DFT results

[PBE0-D3(BJ)//ωB97X-D3(BJ)] unimolecular gas-phase decomposition of GaCl2(OH) to GaCl2 + OH (remark: not checked against measurements): bond cleavage energy at 0 K = 4.06 eV
[ωB97M-V//r2SCAN+rVV10 with a CCSD(T) cluster correction] Si(001)-(2×1):H, reaction Si2H6(g) + H* → Si2H5* + H2(g) (exchange with a surface group; the molecule's Si atom gives one of its own H atoms to the leaving group, and takes the surface's) at a surface Ge atom next to Si, 2.36 nm² cell (remark: not checked against measurements): adsorption energy before reaction (negative if bound) = -0.49 eV, overall reaction energy, from separated reactants to separated products = -0.49 eV, E(adsorbed products) − E(separated reactants), before desorption = -0.56 eV, desorption energy of the gas-phase product = 0.07 eV
[rev-vdW-DF2] van der Waals stack of 3 WSe2 monolayers in an AbA–CaC–AbA arrangement, sites lettered from the bottom, anions in capitals (remark: not checked against measurements): vacuum-aligned VBM (upper-side vacuum) = -5.168 eV, conduction band edge with respect to the vacuum level above the slab = -3.992 eV
[r2SCAN-D4//ωB97X-D3(BJ)] the gas-phase dissociation GeMe(NH2)2 → Ge(NH2)2 + CH3 (remark: not checked against measurements): bond cleavage energy at 0 K = 1.01 eV
[HSE06 on r2SCAN geometries] non-crystalline In2O3, In atom (bonded to 6 O at 2.05 to 2.47 Å), defect-free, quenched sample 1 (remark: such values missed their lab check, which had only other elements; a learned potential made the glass): ¹¹⁵In nuclear quadrupole coupling constant (C_Q) = 217 MHz
[RPBE] cubic RhAl (Pm-3m), off-center H on the Rh site (remark: not checked against measurements): formation energy above that of the most favorable H site, at the Rh-rich extreme where the formation energy of a native defect falls to zero = 1.57 eV, formation energy above that of the most favorable H site, at the Al-rich extreme where the formation energy of a native defect falls to zero = 0.00 eV, formation energy relative to the most stable H site, at the midpoint of the chemical potential range = 0.08 eV
[ωB97M-V//ωB97X-D3(BJ)] gaseous Si(nPr)Cl2, name: dichloro(propyl)silicon: ΔE for cation relaxation from the neutral equilibrium structure = -1.23 eV, energy change on structural relaxation of the anion after vertical electron attachment = -0.91 eV
[r²SCAN] amorphous multicomponent oxide with In, Ga and Zn cations in a mole ratio of 2:1:1, O atom (bonded to 2 In and 1 Ga at 1.85 to 2.09 Å), defect-free, quenched sample 6 (remark: such values missed their lab check; a learned potential made the glass): ¹⁷O quadrupole coupling C_Q (eQV_zz/h) = 4.56 MHz, EFG tensor asymmetry = 0.37